At the HSE06-D3(BJ)//r2SCAN+rVV10 with a CCSD(T) cluster correction level, the etch step (*Si)(*SiH)2SiH + HBr(g) → (*SiH)2SiHBr + *SiH (HBr breaking the Si-Si back bond) on Si(110) with a monolayer of H (one on each outermost Si atom) (1.25 nm² cell) (remark: not checked against measurements) shows an adsorption energy before reaction (negative if bound) of -0.15 eV and a reaction energy (from the separated reactants to the product) of -0.42 eV. According to HSE06-D3(BJ)//r2SCAN+rVV10, the etch step (*O)2Si(OH)2 + HF(g) → (*O)SiF(OH)2 + *OH (HF breaking the Si-O back bond) on α-quartz SiO2(0001) with 9.7 geminal silanols per nm² (1.44 nm² cell) (remark: not checked against measurements) has an adsorption energy before reaction (negative if bound) of -0.55 eV, a reaction energy (from the separated reactants to the product) of 0.12 eV and a reaction energy (from the separated reactants to the product, at the best site found) of -0.12 eV.